DFT results

When BeO (space group P42/mnm) is calculated with HSEsol, the calculated min. direct gap is 9.007 eV. Experiment gives BeO (wurtzite, P63mc) a band gap of 10.59 eV.